Simulation summary

lithium tetrachloroiodate [P-1] by r2SCAN+rVV10 (remark: without LO-TO splitting) → ω_max(Γ) 359 cm^-1
aluminium arsenate [I41md], compare: structure by LDA against the same structure → LDA energy relative to the lower-energy structure reported for its trial -90 meV atom⁻¹
SrCu2O2 [I41/amd], compare: mixture by DFT (PBEsol) → volume calculated with the PBEsol functional 14.29 A^3/atom, energy of formation ΔE_f (GGA-PBEsol) -1.399 eV atom⁻¹
K2MgSnI6 [P312] by r2SCAN+rVV10 → crystallographic density D_x 3.97 g cm⁻³, formation energy with respect to competing phases 53 meV atom⁻¹, atomisation energy per atom 2.74 eV atom⁻¹
Ba3WO5Cl2 [Imm2] by r2SCAN, of the electrons alone, at long wavelengths → birefringence δ 0.004, RI 1.875
KIn2Sn2 [I4/mmm] by r2SCAN, from the optical spectrum → intraband plasma energy ħω_p 5.60 eV
rubidium tetrafluoroaluminate [P4/mmm] by r2SCAN meta-GGA → calculated direct gap E_g^dir 8.42 eV
Li2ZrP2 [P-3m1] by HSE06 hybrid DFT → calculated direct gap E_g^dir 1.01 eV
LiIr2Ga [Fm-3m] by linear response in PBEsol → λ_ep 0.61
NbSe2Br2 [C2/m] by r2SCAN+rVV10 with independent particles and HSE06's gap, where absorption reaches 1 per μm (remark: by direct transitions alone, 0.10 eV above the indirect gap) → photon energy at α = 1 × 10⁴ cm⁻¹ 1.83 eV
SmTc2Ge2 [I4/mmm] by r2SCAN meta-GGA → average volume per atom 18.5 A^3/atom
NaAuAl [Pnma] by r2SCAN meta-GGA → magnetization M 0.00 μB/atom
CsBrF2 [I4/mcm] by r2SCAN+rVV10 → ΔH_f -1.91 eV atom⁻¹
Sc2HfO [P63/mmc] by r2SCAN meta-GGA → crystallographic density D_x 6.91 g cm⁻³, formation energy with respect to competing phases 33 meV atom⁻¹, atomisation energy per atom 5.89 eV atom⁻¹, Fermi-level density of states 0.81 per eV per atom
AuGaCl4 [Cmcm] by HSE06 hybrid DFT → calculated direct gap E_g^dir 3.90 eV
YCuSi2 [Cmcm] by r2SCAN meta-GGA → magnetization M 0.00 μB/atom